formula & space group & system & functional & result \\
\hline
Rh$_{2}$LaP$_{2}$ & P4/nmm & (100) face, 8.3 Å slab & vdW-DF3-opt2 & density of states within about 0.2 eV of the Fermi level 0.433 states/eV per atom \\
CuPt$_{4}$Co$_{3}$ & P4/mmm & (110) face, 5.7 Å slab & r2SCAN+rVV10 & density of states within about 0.2 eV of the Fermi level 0.750 states/eV per atom; spin polarisation near the Fermi level -54.81 %; largest spin moment on one atom 2.298 μB \\
Sn$_{6}$GaIn$_{8}$ & R-3 & (0001) face, 12.7 Å slab & HSE & density of states within about 0.2 eV of the Fermi level 0.415 states/eV per atom \\
Au$_{6}$Ca$_{2}$Sb & P-3m1 & (10-10) face, 22.0 Å slab & GGA-PBEsol & density of states within about 0.2 eV of the Fermi level 0.331 states/eV per atom \\